Simulation summary

Crystal  Symmetry  Case  Functional  Remark  Result
amorphous In-Ga-Zn oxide (In:Ga:Zn = 2:2:1)  -  O atom (bonded to 1 In, 1 Ga and 3 Zn; to 1 Ga and 2 Zn without the defect; 2.56 Å from the defect) at interstitial H (charge -1; as H on metal; nearest metals Zn at 1.7 Å, Ga at 1.7 Å, Ga at 3.1 Å, Ga at 3.4 Å and Zn at 3.5 Å)  HSE06 on r2SCAN geometries  such values missed their lab check; a learned potential made the glass; usually not the lowest form at this charge  ¹⁷O QCC (C_Q) 1.85 MHz
P in place of one Ti atom 4.7 Å below the Si-terminated C54-TiSi2(111) surface  -  axes a < b < c  RPBE on rescaled rev-vdW-DF2 geometries  the same calculation in rev-vdW-DF2 missed its lab check on pure metals; the clean surface is partly reconstructed  formation energy of substitutional P at the Ti site relative to PH3(g) − 3/2 H2(g) and Ti(s) 4.02 eV
the gas-phase dissociative electron attachment e⁻ + MeNO2 → NO2 + CH3⁻  -  parent molecule: nitromethane  B2GP-PLYP-D3(BJ)//ωB97X-D3(BJ)  not checked against measurements  Eth (thermochemical, 0 K) 2.47 eV
bare Cu(111)  -  reaction Ru(dmbd)(CO)3 → Ru(dmbd)(CO)2* + CO* (Ru(dmbd)(CO)3 = tricarbonyl(2,3-dimethylbutadiene)ruthenium) at a full inhibitor layer of acetylacetone (enol) (bound by Hacac → C5H7O2* + ½ H2; 2.7 per nm²), 1.48 nm² cell, gas at 10 Pa  transition-state theory on r2SCAN+rVV10  not checked against measurements; the inhibitors move aside, over an unknown barrier; with estimated vibrations  Arrhenius activation energy at 250 °C, relative to the adsorbed state 0.86 eV; log10(A / s⁻¹) for the reaction from the adsorbed state at 250 °C 11.1; log10(k/s⁻¹) from the adsorbed state at 250 °C 2.8; log10 of the backward rate constant (s⁻¹) at 250 °C 11.7; log10 of the one-way (forward) rate per site in s⁻¹ at 250 °C, with no reverse reaction -6.8
melt-quenched amorphous InGaZnO4 (quench rate 3 K/ps)  -  O atom (bonded to 2 Ga and 1 Zn; 3.35 Å from the defect) at interstitial H (charge -1; as a hydroxyl; nearest metals Ga at 2.4 Å, In at 2.5 Å, Zn at 2.6 Å, In at 2.6 Å and Ga at 3.5 Å)  r2SCAN meta-GGA  such values missed their lab check; a learned potential made the glass; metals trap two of the electrons, and in HSE06 such forms are almost never as stable as charge +1; includes a lasting rearrangement of the glass  ¹⁷O QCC (C_Q) 4.02 MHz; quadrupolar asymmetry parameter ηQ 0.65
F-43m InAs host with magnesium incorporated at 3.7% of the indium lattice positions (6.6×10²⁰ cm⁻³)  -  regular array of uncharged dopant atoms, r2SCAN+rVV10-optimized cell of the undoped host, spin-orbit effects omitted  HSE06 on r2SCAN geometries  not checked against measurements  ΔEV on doping (host-core aligned) 0.054 eV; VBM spectral weight 99 %; magnesium character of the valence band edge 0.3 %; EC(doped) − EC(undoped) with the host cores aligned 0.103 eV; conduction-band-edge spectral weight after doping 97 %; proportion of the CBM wavefunction residing on Mg 0.4 %
C on S's site in free-standing monolayer PdS2 (pentagonal)  -  -  r2SCAN+rVV10  -  favoured charge state q for EF in the middle of the gap 0.00 e
gaseous Fe(CO)3(PH3)  -  name: tricarbonyl(phosphine)iron  ωB97M-V//ωB97X-D3(BJ)  not checked against measurements; the double hybrid and the other functionals disagree  vertical detachment energy (VDE) of the anion 2.03 eV
rhodium silicide  No. 62  N at a vacancy trap on the Rh sublattice, nitrogen with 3 Si and 1 Rh in its coordination shell  r2SCAN meta-GGA  -  lowest of the three local vibrational mode energies of N (host atoms fixed) 64 meV; second-lowest of the three local vibrational mode energies of N (host atoms fixed) 72 meV; energy of the highest of the three local vibrational modes of N in a frozen host lattice 80 meV
(-111) surface of monoclinic HfO2, bare at first, then loaded with 10.7 HBr per nm²  -  A = 1.31 nm² per surface cell  r2SCAN+rVV10  a rebuilt layer, which a real surface needn't reach  pre-modification mean Bader charge of surface O that becomes bonded to 1 added H -1.39 e; average Bader charge on surface O atoms with 1 added H, after surface modification -1.36 e; dbb(O–Hf), mean over intact back bonds, before modification, surface O bonded to 1 added H 2.196 Å; dbb(O–Hf), mean over intact back bonds, after modification, surface O bonded to 1 added H 2.244 Å
(Y_Hf, V_O) defect pair at the 180° domain wall parallel to (010) in the polar orthorhombic Pca2₁ phase of Hf0.5Zr0.5O2  -  cation layers stacked alternately along c, same tetragonal pattern and aligned polar layers across the wall, defect (q = +1) on nonpolar parent sites (0, 0, 0) and (-0.25, -0.25, 0.25), O site of coordination number 3, one defect for every 53 Å² of wall  LDA on r2SCAN+rVV10 geometries  not checked against measurements; the wall slides freely from some places; uncorrected for its images' field, which can attract the wall  defect binding energy at the domain wall, where positive values favour binding 1.315 eV
MoSi2  I4/mmm  randomly placed interstitial N atoms, 3.2 per 100 lattice sites, atoms at rest, averaged over directions  LDA + Kubo-Greenwood on PBEsol geometries  not checked against measurements; over 15% unsure, as the sampled cells differ; the extrapolation to zero broadening is over 20% unsure; the cells have too few levels near the Fermi level for a sure extrapolation; the host has few or slow carriers, so it may be off severalfold  residual (zero-temperature) resistivity 166 uOhm cm; residual electrical resistivity normalized by defect concentration 52 μΩ cm per % of sites
loss of one H atom from adsorbed CHCHCCCH to the Ni/Si-terminated NiSi(111) surface, leaving CHCHCCC* and H*  -  -  harmonic transition-state theory on rev-vdW-DF2  this method missed its lab check on barriers  base-10 logarithm of the forward reaction rate constant in s⁻¹ at 200 °C -6.2; base-10 logarithm of the forward reaction rate constant in s⁻¹ at 300 °C -2.8; base-10 logarithm of the forward reaction rate constant in s⁻¹ at 400 °C -0.3; common logarithm of the rate constant of the back reaction in s⁻¹ per site, at 300 °C and unit coverages 1.2
bare RuAl(110) surface  -  Cl atom (in Cl4W; bonded to W, and to Ru of the surface) of reacted WCl6 (split into Cl4W (on Al and Ru) and 2 × Cl (on Al and Ru)), surface coverage 1.00 nm⁻²  r2SCAN ΔSCF on r2SCAN+rVV10 geometries  not checked against measurements; other products may be lower  Cl 2p3/2 XPS chemical shift referenced to Cl bonded to W in the free WCl6 molecule after addition of the adsorbate-free surface's work function -2.22 eV; Cl 2p3/2 CLS in the initial-state approximation, relative to Cl bonded to W in gas-phase WCl6, after addition of the adsorbate-free slab's work function -0.10 eV; electronic relaxation part of the work-function-corrected chlorine 2p3/2 XPS shift vs. Cl attached to W in WCl6 vapour (Φ of the adsorbate-free surface added) -2.12 eV
dimerized Si(100) (2×1) precovered with one H per dimer atom and loaded with an additional 3.4 HF per nm²  -  recoil ejection of SiF3 from the surface, one run with SiF3 recoiling as a unit at an initial 4.776 eV along the outward normal, bound to the surface by 1 Si–Si bond, its Si starting 1.08 Å below the uppermost atom, 1.18 nm² supercell at 0 K  r2SCAN molecular dynamics  -  maximum pull-back force F_max(SiF3) 2.31 eV/Å; SiF3 displacement along the outward normal at peak force 0.86 Å; angle between the SiF3 velocity and the surface normal at the moment of escape 21 deg; lateral KE of the ejected SiF3 as it comes clear 0.02 eV; kinetic energy of SiF3 in its center-of-mass frame as it clears the surface 0.12 eV; slab kinetic energy at the moment of SiF3 escape 0.67 eV
ionizing collision of an electron with a free MoHCl2 molecule producing MoCl2 + H⁺ + 2e  -  -  CCSD(T)//ωB97X-D3(BJ)  not checked against measurements  Eth (thermochemical, 0 K) 16.06 eV
Si segregant at the Al-terminated Rh(111)/α-Al2O3(0001) coincidence interface  -  energetically preferred interstitial site, solute coverage of one atom per 0.75 nm², surface unit cells matched 3:1, relative rotation 30°, -2.2% and -2.2% strain on Al2O3  r2SCAN meta-GGA  not checked against measurements; an idealized interface, with no sites tried inside the Al2O3; the cell's two interfaces act on each other across the thin layer; the host has moments that may be an artifact  ΔE_seg (bulk Rh substitutional reference, negative = exothermic segregation) -0.15 eV
gas-phase dissociative ionization e⁻ + CH3C≡CH → CH3CC⁺ (rearranged) + H + 2 e⁻  -  parent molecule: propyne  B2GP-PLYP-D3(BJ)//ωB97X-D3(BJ)  this method's mean absolute error is over its lab check's limit  Eth (thermochemical, 0 K) 14.35 eV
the reaction IrF* → Ir* + F* on Ir(211) precovered with 16.4 B per nm²  -  1.09 nm² cell  harmonic transition-state theory on RPBE//rev-vdW-DF2  the surface itself rearranges; an adsorbed state may be short-lived; the saddle has no imaginary mode on a rigid slab  common logarithm of the rate constant of the back reaction in s⁻¹ per site, at 300 °C and unit coverages -1.7
clean Ru(0001)  -  (ethylcyclopentadienyl)(pyrrolyl)ruthenium adsorbed on a full inhibitor layer of bis(dimethylamino)dimethylsilane (bound by SiMe2(NMe2)2 → SiC6H17N2* + ½ H2; 1.9 per nm²), less one molecule per cell,, slab cell with a surface area of 1.57 nm²  rev-vdW-DF2//r2SCAN+rVV10  not checked against measurements  molecular adsorption energy (negative if bound) -1.31 eV
gaseous Mo(NtBu)2Cl  -  name: bis(tert-butylimido)chloromolybdenum  PBE0-D3(BJ)//ωB97X-D3(BJ)  not checked against measurements  ionisation energy (vertical) 7.74 eV; adiabatic ionization energy (AIE) 7.23 eV; EA_vert 1.31 eV; EA_adiab 1.48 eV; vertical detachment energy (VDE) of the anion 1.50 eV
wurtzite GaN  P63mc  Si on Ga's site next to a vacancy of N, net spin 1 μB at charge +3 and 0 μB at charge +2, in a metastable form at charge +2  r2SCAN meta-GGA  one charge is never the lowest (negative U); the pair isn't bound at some charges; one charge would lose its carrier to a band; from an extrapolated curve; such values missed their lab check  Franck–Condon shift dFC in charge state +3, from the geometry of charge state +2 0.76 eV; mean number of phonons emitted (Huang–Rhys factor) on relaxing in charge state +3 from the charge +2 geometry 32
interstitial H near the a-Hf0.5Zr0.5O2/a-SiO2 interface  -  on the a-Hf0.5Zr0.5O2 side, 0.1 Å from interface 1, bonds: 1 O at charge +1, 1 Hf at charge -1  HSE06 hybrid DFT  one site in one model; shallow levels aren't counted; includes a wider rearrangement of the stack; its depth differs with its charge  lowest-formation-energy charge state with the Fermi level at the valence band edge of amorphous Hf0.5Zr0.5O2 1 e; q(EF = E_CBM), a-Hf0.5Zr0.5O2 -1 e
gas-phase reaction of WF6 with CH3CH(CH3)OH to form W(CH3CH(CH3)O)F5 by proton transfer and HF elimination  -  -  ωB97M-V//ωB97X-D3(BJ)  this method missed its lab check on transition metals' reaction enthalpies  enthalpy of reaction at 298 K -22.9 kJ mol⁻¹; ΔrG(100 °C, 1 bar) -18.7 kJ mol⁻¹; ΔrG(200 °C, 1 bar) -16.7 kJ mol⁻¹; ΔrG(300 °C, 1 bar) -14.7 kJ mol⁻¹; ΔrG(400 °C, 1 bar) -12.7 kJ mol⁻¹
clean W(110)  -  reaction Hf(NMe2)4 → C8H23HfN4* + H* (by C-H scission; Hf(NMe2)4 = tetrakis(dimethylamido)hafnium) at a full inhibitor layer of 1,2-ethanedithiol (bound by ethanedithiol → C2H4* + 2 S* + H2; 2.0 per nm²), 1.48 nm² periodic slab, gas held at 10 Pa  transition-state theory on r2SCAN+rVV10  not checked against measurements; assumes that the H is carried off; the inhibitors move aside, over an unknown barrier; with estimated vibrations  log10 of the net rate per site in s⁻¹ at 150 °C, ignoring competing reactions 2.9; log10 of the net rate per site in s⁻¹ at 250 °C, ignoring competing reactions 1.1; log10 of the net rate per site in s⁻¹ at 350 °C, ignoring competing reactions -0.1
4-hydroxypent-3-en-2-one adsorbed on the bare Ta(110) surface  -  molecular adsorption, coverage 0.81 nm⁻²  r2SCAN+rVV10  -  slab deformation energy 0.38 eV; adsorbate contribution to the deformation energy 5.11 eV; adsorbate-slab interaction energy, excluding deformation energies -9.42 eV; Ec^nl contribution to E_ads -0.69 eV
aqueous hydrolysis step [VO2F2]⁻ + H2O → [VO2F2(OH)]²⁻ + H⁺  -  -  ωB97M-V/SMD//B3LYP-D4 with no outer waters and a literature proton hydration energy  this method missed its lab check; the method's mean absolute error on like measurements is 4.1 log units  negative base-10 logarithm of the acid dissociation constant at 25 °C 15.1; ΔrG° at 25 °C 86.0 kJ mol⁻¹
Ir interstitial in a-Pd80Si20  -  geometry-optimized from the largest cavities, site average  RPBE on r2SCAN geometries  not checked against measurements; a learned potential made the glass  formation energy with μ_Ir = E(bulk Ir) 0.98 eV
B2H6 on the bare (111) surface of bixbyite Y2O3  -  coverage 0.52 per nm², reacted: split into BH4 (on Y) and BH2 (on O), 2 B-H bonds opened  rev-vdW-DF2//r2SCAN+rVV10  not checked against measurements; other products may be lower  reactive adsorption energy from the gas (negative if exothermic) -2.56 eV
Ruddlesden-Popper-type Ca3Ti2O7  -  (001) film at -2% biaxial strain, space group Cmc21, the ideal Ruddlesden-Popper cell's axes a ≤ b, single domain at 0 K and fixed strain  r2SCAN+rVV10 with PBEsol's Born charges and ε∞  this method missed its lab check; the cell is polar, so this may be a frozen ferroelectric's response  minimum principal static relative permittivity 29.3; second-largest principal static dielectric constant 72.3; maximum principal static relative permittivity 78.0
alpha-quartz SiO2  P3221  Ga on Si's site next to interstitial H, net spin 1 μB at charge -1 and 0 μB at charge -2, in a metastable form at charge -2  DD-r2SCAN  it has rearranged away from the named sites; one charge is never the lowest (negative U); the pair isn't bound at some charges; such values missed their lab check  emission bandwidth at 0 K for hole capture by a center of charge -2 0.65 eV
Sn-doped monoclinic HfO2 (P21/c) with 3.12% of cation sites substituted  -  no applied stress, one SQS realization with cell contents Hf31SnO64  r2SCAN+rVV10  not checked against measurements  E − E_Pca2_1 -41.9 meV per formula unit